Calculated properties

A surface Ta atom (bonded to H and 5 N; 0.6 Å below the adsorbate-free surface's top heavy atom; one of 3 alike) beside intact adsorbed Si2H6 on bare cubic TaN(100), distorted (coverage 0.65 per nm²) was studied in r²SCAN ΔSCF on r²SCAN+rVV10 geometries (remark: its lab check passed, but had no case like this; the thin slab distorts; the surface is metastable, as it has a lower form; the slab is probably too thin, so it may be 0.4 eV off; at best metastable, as a reacted form is lower), where its core-level Ta 4f7/2 binding-energy shift (relative to the substrate's own line) equals -0.24 eV, its initial-state part of the Ta 4f7/2 shift (relative to the substrate's own line) equals -0.35 eV and its final-state (screening) part of the Ta 4f7/2 shift (relative to the substrate's own line) equals 0.11 eV.
Within HSE06 ΔSCF on r²SCAN+rVV10 geometries, a Ta atom (in C12H29N3Ta; bonded to 3 N, and to 3 O of the surface) of the adsorbed product of the step O-H* + Ta(NtBu)(NEt2)3 → O-Ta(NtBu)(NEt2)2* + HNEt2 on hydroxylated α-Al2O3(0001), with 15.3 bridging OH per nm² (coverage 0.73 per nm²) (remark: not checked against measurements; the product may have lower forms; less sure for a transition metal in a compound) is found to have a core-level Ta 4f7/2 binding-energy shift (relative to Ta bonded to 4 N in gaseous Ta(NtBu)(NEt2)3) of -0.51 eV.